{"compound": "clean Cu(100) surface", "system": "Cl atom (bonded to 4 Cu of the surface) of reacted MoO2Cl2 (split into ClMoO2 (on Cu) and Cl (on Cu)), adsorbed at an areal density of 0.99/nm²", "method": "r2SCAN ΔSCF on r2SCAN+rVV10 geometries", "remark": "its lab check passed, but had no case like this; other products may be lower", "core-level Cl 2p3/2 binding energy (from the Fermi level, calibrated to one measured line) [eV]": 198.72}
{"compound": "clean Ru(0001) surface", "system": "Cl atom (bonded to Zr, and to Ru of the surface; one of 2 alike) of intact adsorbed ZrCl4, adsorbed at an areal density of 0.99/nm²", "method": "r2SCAN ΔSCF on r2SCAN+rVV10 geometries", "remark": "its lab check passed, but had no case like this", "core-level Cl 2p3/2 binding energy (from the Fermi level, calibrated to one measured line) [eV]": 198.62}
{"compound": "clean Ir(111) surface", "system": "Cl atom (bonded to 3 Ir of the surface) of reacted SiCl4 (split into Cl3Si (on Ir) and Cl (on Ir)), adsorbed at an areal density of 0.98/nm²", "method": "r2SCAN ΔSCF on r2SCAN+rVV10 geometries", "remark": "its lab check passed, but had no case like this; other products may be lower", "core-level Cl 2p3/2 binding energy (from the Fermi level, calibrated to one measured line) [eV]": 198.75}
{"compound": "clean Mo(110) surface", "system": "Cl atom (bonded to Mo, and to Mo of the surface; one of 2 alike) of intact adsorbed MoCl5, adsorbed at an areal density of 0.89/nm²", "method": "r2SCAN ΔSCF on r2SCAN+rVV10 geometries", "remark": "its lab check passed, but had no case like this; may be in another magnetic state; at best metastable, as a reacted form is lower", "core-level Cl 2p3/2 binding energy (from the Fermi level, calibrated to one measured line) [eV]": 198.59}
{"compound": "clean Co(0001) surface", "system": "Cl atom (in Cl4Mo; bonded to Mo, and to Co of the surface; one of 2 alike) of reacted MoCl5 (split into Cl4Mo (on Co) and Cl (on Co)), adsorbed at an areal density of 1.19/nm²", "method": "PBEsol ΔSCF on r2SCAN+rVV10 geometries", "remark": "its lab check passed, but had no case like this; other products may be lower", "core-level Cl 2p3/2 binding energy (from the Fermi level, calibrated to one measured line) [eV]": 198.44}
{"compound": "clean TiN(100) surface", "system": "Cl atom (bonded to Ti of the surface; one of 2 alike) of reacted Cl2 (split into 2 × Cl (on Ti)), adsorbed at an areal density of 0.86/nm²", "method": "PBEsol ΔSCF on r2SCAN+rVV10 geometries", "remark": "its lab check passed, but had no case like this; other products may be lower", "core-level Cl 2p3/2 binding energy (from the Fermi level, calibrated to one measured line) [eV]": 197.96}
{"compound": "α-cristobalite SiO2(101) surface with 2.4 OSi(CH3)3 and 2.4 OH groups per nm²", "system": "Cl atom (bonded to Zr; accepting an H bond from O; one of 4 alike) of intact adsorbed ZrCl4, adsorbed at an areal density of 0.61/nm²", "method": "PBEsol ΔSCF on r2SCAN+rVV10 geometries", "remark": "its lab check passed, but had no case like this; one of several forms of this termination", "core-level Cl 2p3/2 binding energy (from the vacuum level of the adsorbate-free surface, calibrated to one measured line) [eV]": 204.02}
{"compound": "amorphous InGaZnO4 with 6.9 OH per nm²", "system": "Cl atom (in Cl5Si2; bonded to Si; one of 5 alike) of reacted Si2Cl6 (split into Cl5Si2 (on O) and Cl (on Ga)), coverage 0.86 per nm²", "method": "r2SCAN ΔSCF on r2SCAN+rVV10 geometries", "remark": "its lab check passed, but had no case like this; one small patch, and a learned potential made the glass; the surface is metastable, as it has a lower form; other products may be lower", "core-level Cl 2p3/2 binding energy (from the vacuum level of the adsorbate-free surface, calibrated to one measured line) [eV]": 205.03}